DFT results

compound  symmetry  theory  result
In3Te (indium telluride)  P6_3/mmc  r2SCAN+rVV10  unscreened plasma energy of free electrons 4.97 eV; least unscreened plasma energy over polarisations 4.60 eV; lowest plasmon 11.67 eV; plasmonic quality −ε1/ε2 at 633 nm 0.44; sunlight absorbed by an opaque piece 31 %; daylight through a 10 nm film 12 %
KAmSiS4  P21  r2SCAN+rVV10  field gradient Vzz (K) 0.91 ×10²¹ V/m²; field gradient's asymmetry (K) 0.42; quadrupole coupling size (K) 1.32 MHz; highest NQR line (K) 0.680 MHz; field gradient Vzz (Si) -1.03 ×10²¹ V/m²; field gradient's asymmetry (Si) 0.50
CrNi6Rh  P-6m2  r2SCAN  electrons per atom (filled shells, Cr 3d) 5.2; band centre from the Fermi level (filled shells, Cr 3d) -1.77 eV; electrons per atom (filled shells, Ni 3d) 8.8; band centre from the Fermi level (filled shells, Ni 3d) -2.31 eV; electrons per atom (filled shells, Rh 4d) 8.3; band centre from the Fermi level (filled shells, Rh 4d) -3.36 eV
PtSnGe  F-43m  r2SCAN  electrons per atom (filled shells, Pt 5d) 9.0; band centre from the Fermi level (filled shells, Pt 5d) -4.27 eV; electrons per atom (filled shells, Sn 5s) 1.4; band centre from the Fermi level (filled shells, Sn 5s) -7.81 eV; electrons per atom (filled shells, Sn 5p) 2.4; band centre from the Fermi level (filled shells, Sn 5p) -4.37 eV